Simulation summary

Compound	Symmetry	Functional	Result
Sr2Cu3AgSb4	P-4m2	DFT (r2SCAN)	theoretical energy gap including spin-orbit interaction 0.00 eV
CsYbGeTe3	Cmcm	r2SCAN+rVV10	Bader partial charge averaged over Cs sites 0.78 e; Bader partial charge averaged over Yb sites 1.55 e; Bader partial charge averaged over Ge sites 0.33 e; Bader partial charge averaged over Te sites -0.88 e
K4TlPu3Se8	R-3m	r2SCAN+rVV10	average volume per atom 29.9 Å³/atom
cubic SrF2	Fm-3m	DFT (r2SCAN)	theoretical band gap 7.60 eV